Calculated properties

Task: estimate the r2SCAN+rVV10 result for tetragonal copper(I) sulfide.
Answer: largest eigenvalue of κ_lat (r2SCAN, phonon BTE, T = 300 K) 1.32 W/m-K

Task: estimate the r²SCAN result for pyrochlore lanthanum hafnate (Fd-3m).
Answer: largest eigenvalue of κ_lat (r2SCAN, phonon BTE, T = 300 K) 2.92 W/m-K

Q: What does r²SCAN give for Mg2SnGeN4 (Pc) (temperature: 300)?
A: The largest eigenvalue of κ_lat (r2SCAN, phonon BTE, T = 300 K) is 48.03 W/m-K, the κL (avg., isotopically pure, 300 K, r2SCAN-BTE) is 48.57 W/m-K, the 4-phonon to total scattering rate ratio for heat-carrying modes (phonon BTE, r2SCAN, 300 K) is 2.0 %, the phonon mean free path at which the normalized cumulative κL reaches 0.5 (BTE with r2SCAN, T = 300 K) is 402.2 nm, the κ_lat along the a axis at 300 K from the phonon Boltzmann equation in r2SCAN is 42.00 W/m-K and the phonon thermal conductivity along b at 300 K from r²SCAN Boltzmann transport calculations is 45.18 W/m-K.

Q: What does r2SCAN+rVV10 give for Mg2Ga2Te2S3 (P-3m1)?
A: The largest eigenvalue of κ_lat (r2SCAN, phonon BTE, T = 300 K) is 5.24 W/m-K.

Task: estimate the r²SCAN result for AgCd2AlTe4 (I-42m).
Answer: largest eigenvalue of κ_lat (r2SCAN, phonon BTE, T = 300 K) 2.33 W/m-K

Task: estimate the r2SCAN+rVV10 result for Al2TeSe2 (I41md).
Answer: largest eigenvalue of κ_lat (r2SCAN, phonon BTE, T = 300 K) 3.83 W/m-K

Q: What does r²SCAN give for Hf2ZrN4 (Cmcm)?
A: The largest eigenvalue of κ_lat (r2SCAN, phonon BTE, T = 300 K) is 19.88 W/m-K and the r2SCAN gain in phonon thermal conductivity at 300 K with all elements monoisotopic is 1.2 %.

Task: estimate the r²SCAN result for BaSeF (C2/m).
Answer: largest eigenvalue of κ_lat (r2SCAN, phonon BTE, T = 300 K) 2.60 W/m-K

Q: What does r2SCAN+rVV10 give for AgGa3As2Se2 (P-4m2)?
A: The largest eigenvalue of κ_lat (r2SCAN, phonon BTE, T = 300 K) is 3.01 W/m-K.

Q: What does r²SCAN give for ScInO3 (P63cm)?
A: The largest eigenvalue of κ_lat (r2SCAN, phonon BTE, T = 300 K) is 3.65 W/m-K and the r2SCAN gain in phonon thermal conductivity at 300 K with all elements monoisotopic is 0.56 %.

Q: What does r²SCAN give for BeAl2S4 (I-4) (temperature: 300)?
A: The largest eigenvalue of κ_lat (r2SCAN, phonon BTE, T = 300 K) is 26.67 W/m-K, the κL (avg., isotopically pure, 300 K, r2SCAN-BTE) is 24.22 W/m-K, the 4-phonon to total scattering rate ratio for heat-carrying modes (phonon BTE, r2SCAN, 300 K) is 4.5 %, the phonon mean free path at which the normalized cumulative κL reaches 0.5 (BTE with r2SCAN, T = 300 K) is 105.7 nm, the κ_lat along the a axis at 300 K from the phonon Boltzmann equation in r2SCAN is 22.45 W/m-K and the phonon thermal conductivity along b at 300 K from r²SCAN Boltzmann transport calculations is 22.45 W/m-K.

Q: What does r²SCAN give for TiGeO4 (P-421m) (temperature: 300)?
A: The largest eigenvalue of κ_lat (r2SCAN, phonon BTE, T = 300 K) is 8.67 W/m-K, the κL (avg., isotopically pure, 300 K, r2SCAN-BTE) is 8.47 W/m-K, the 4-phonon to total scattering rate ratio for heat-carrying modes (phonon BTE, r2SCAN, 300 K) is 12.9 %, the phonon mean free path at which the normalized cumulative κL reaches 0.5 (BTE with r2SCAN, T = 300 K) is 9.8 nm, the κ_lat along the a axis at 300 K from the phonon Boltzmann equation in r2SCAN is 8.67 W/m-K and the phonon thermal conductivity along b at 300 K from r²SCAN Boltzmann transport calculations is 8.67 W/m-K.

Task: estimate the r²SCAN result for Ti3O3N2 (Cmcm).
Answer: largest eigenvalue of κ_lat (r2SCAN, phonon BTE, T = 300 K) 10.77 W/m-K

Q: What does r2SCAN+rVV10 give for MgInAlSe4 (I-4)?
A: The largest eigenvalue of κ_lat (r2SCAN, phonon BTE, T = 300 K) is 7.01 W/m-K.

Q: What does r2SCAN+rVV10 give for Cd2SnSiP4 (I-4)?
A: The largest eigenvalue of κ_lat (r2SCAN, phonon BTE, T = 300 K) is 12.53 W/m-K.

Task: estimate the r²SCAN result for Mg2CdZnSe4 (I-42m).
Answer: largest eigenvalue of κ_lat (r2SCAN, phonon BTE, T = 300 K) 8.12 W/m-K